monoclinic ZrO₂, substitutional Ti impurity at the Zr site, total spin moment of 2 μB in the +2 charge state and 1 μB in the +1 charge state; HSE06 (remark: the same atoms are lower as another defect; the host itself traps this carrier about as well); transition level above valence band (+2/+1) 0.27 eV; transition level below conduction band (+2/+1) 5.02 eV
Al₃InP₄ (No. 215), Na interstitial, alloy with an ordered atomic arrangement; DD-RSH-CAM + a hydrogenic model with r2SCAN's band mass (remark: a lower state may be missing; this method missed its lab check); transition level above valence band (+1/0) 2.47 eV; transition level below conduction band (+1/0) 0.08 eV
zincblende CdTe, substitutional Bi impurity at the Cd site; HSE06 (remark: spin-orbit coupling matters here, and is left out); transition level above valence band (+1/0) 1.51 eV; transition level below conduction band (+1/0) 0.06 eV; vs measured: CdTe (F-43m): defect level above the valence band = 0.71 eV (single crystal, for Bi, donor, Cd site), defect level above the valence band = 0.71 eV (single crystal, for Bi, donor, Bi on Cd site)
Sn interstitial in a-HfO₂, average of the lowest-energy sites of the cells; PBEsol on r2SCAN geometries (remark: not checked against measurements; a learned potential made the glass); transition level above valence band (+4/+2) 1.21 eV; transition level above valence band (+2/0) 2.75 eV
alpha-quartz SiO₂, complex of a substitutional As impurity at the Si site and a substitutional C impurity at the O site, total magnetic moment 0 μB for q = -1 and 1 μB for q = -2, metastable configuration at q = -1; DD-r2SCAN (remark: it has rearranged away from the named sites; one charge is never the lowest (negative U); the pair isn't bound at some charges); transition level above valence band (-1/-2) 8.97 eV; transition level below conduction band (-1/-2) 1.61 eV
monoclinic HfO2 (P21/c), Ba on Hf's site next to interstitial F, in its lowest form at each charge; DD-r2SCAN (remark: not checked against measurements); transition level above valence band (-1/-3) 2.62 eV; pressure coefficient of the transition level's height above the valence band (-1/-3) 28 meV/GPa; pressure coefficient of the transition level's depth below the conduction band (-1/-3) -20 meV/GPa
α-Al₂O₃ (No. 167), complex of a substitutional C impurity at the Al site and a vacancy on the Al sublattice, ground-state structure at each charge state q; DD-r2SCAN (remark: not checked against measurements); transition level above valence band (-1/-2) 2.77 eV; pressure coefficient of the transition level's height above the valence band (-1/-2) 4 meV/GPa; pressure coefficient of the transition level's depth below the conduction band (-1/-2) 46 meV/GPa
diamond cubic Si (No. 227), substitutional Ir, total spin moment of 1 μB in the 0 charge state and 0 μB in the -1 charge state; DD-r2SCAN; transition level above valence band (0/-1) 0.96 eV; transition level below conduction band (0/-1) 0.19 eV; vs measured: Si (Fd-3m): defect level below the conduction band = 0.24 eV (for Ir, acceptor, substitutional, DLTS)
Ni interstitial in a-ZrO₂, average of the lowest-energy sites of the cells; PBEsol on r2SCAN geometries (remark: not checked against measurements; a learned potential made the glass); transition level above valence band (+3/+2) 0.76 eV; transition level above valence band (+2/+1) 1.82 eV; transition level above valence band (+1/0) 2.31 eV
rhombohedral perovskite AlLaO₃, substitutional Ru impurity at the La site; HSE06 (remark: less sure for a partly filled d or f shell; r2SCAN misplaces the host's 4f levels; the host's gap may be too narrow); transition level above valence band (-1/-2) 3.79 eV; transition level below conduction band (-1/-2) 1.68 eV; transition level above valence band (-2/-3) 5.13 eV; transition level below conduction band (-2/-3) 0.34 eV
TiZrPb₂O₆ (No. 160), substitutional vanadium impurity at the Ti site; DD-RSH-CAM (remark: less sure for a partly filled d or f shell; this method missed its lab check); transition level above valence band (+1/0) 1.24 eV; transition level below conduction band (+1/0) 3.18 eV; transition level above valence band (0/-1) 1.96 eV; transition level below conduction band (0/-1) 2.45 eV
ZnMgO₂ (No. 26), substitutional Pb impurity at the Zn site, alloy with an ordered atomic arrangement; G0W0@r2SCAN + r2SCAN relaxation energies (remark: spin-orbit coupling matters here, and is left out; an unsure finite-size correction; the host's gap may be too narrow; not converged with the cell's size; not checked against measurements); transition level above valence band (+2/+1) 1.69 eV